Simulation summary

the reaction cyclo[C(C)CHCHC(CC)CHCH]* + O* → cyclo[C(C)CCHC(CC)CHCH]* + OH* on Ru(0001) by r²SCAN+rVV10//rev-vdW-DF2 (remark: not checked against measurements) => reaction energy (each species adsorbed separately) 1.15 eV
clean (110) facet of Mo, reaction Mo(NMe2)4 → C8H23MoN4* + H* (by C-H scission; Mo(NMe2)4 = tetrakis(dimethylamido)molybdenum) at a full inhibitor layer of bis(dimethylamino)dimethylsilane (bound by SiMe2(NMe2)2 → SiC6H17N2* + ½ H2; 2.0 per nm²), slab cell with a surface area of 1.54 nm² by optB88-vdW//r²SCAN+rVV10 (remark: not checked against measurements; a product has no bond to the surface, and might desorb; the inhibitors move aside, over an unknown barrier) => reaction energy (from the separated reactants to the adsorbed products) -0.11 eV